compound, space group, expt., method, result
TiLi3NaS4, No. 215, -, DFT (r2SCAN), mean Bader basin volume (Na) 11.5 Å³; mean Bader basin volume (Li) 3.7 Å³; mean Bader basin volume (Ti) 9.9 Å³; mean Bader basin volume (S) 43.1 Å³
barite-type potassium chlorate(VII), -, "refractive index 1.4737 (orthorhombic, at 589 nm, single value), refractive index 1.471 (at 589 nm)", r2SCAN shifted to the HSE06 gap, refractive index at 589 nm (along a) 1.57; refractive index at 589 nm (along b) 1.56; refractive index at 589 nm (along c) 1.56
C4H12Si, No. 62, -, r2SCAN + SOC, valence spin splitting 0.00 meV; valence spin splitting coefficient α 0.00 eV Å; conduction spin splitting 0.00 meV; conduction spin splitting coefficient α 0.00 eV Å
γ-pentaniobium trisilicide, -, -, DFT (r2SCAN), states at the Fermi level 0.51 per eV per atom
CdMgSeS, No. 160, -, r2SCAN+rVV10 shifted to the HSE06 gap, theoretical onset above band gap 0.04 eV; onset of direct absorption at 10 per μm 3.74 eV; direct absorption at 589 nm 0.00 per μm; efficiency of an ideal solar cell 0.5 μm thick by direct absorption 14.1 %
rutile-type rhodium(IV) oxide, -, -, DFT (r2SCAN), magnetisation 0.26 T; spin polarisation at Fermi level 21 %
Au5Sc3, No. 189, -, DFT (r2SCAN), mean Bader basin volume (Sc) 10.7 Å³; mean Bader basin volume (Au) 24.3 Å³
Sc4Ra3O9, No. 166, -, hybrid DFT (HSE06), theoretical band gap 5.1 eV
α-CoV2O6, C2/m, -, r2SCAN+U, distance to the next valence band of its spin 0.07 eV
Ga3Ru2CoSc3, No. 189, -, DFT (r2SCAN), magnetisation 0.035 T; spin polarisation at Fermi level 7 %
MoSeS, P-3m1, -, r2SCAN+rVV10, hole mass (in the ab plane) 0.80 m_e; hole mass (along c) 3.0 m_e
Zn3Pt2Ni, No. 123, -, DFT (r2SCAN), unscreened plasma energy of free electrons 6.61 eV; least unscreened plasma energy over polarisations 6.18 eV; plasmonic quality −ε1/ε2 at 633 nm 0.46; sunlight absorbed by an opaque piece 35 %; daylight through a 10 nm film 31 %; width of hyperbolic range 0.00 eV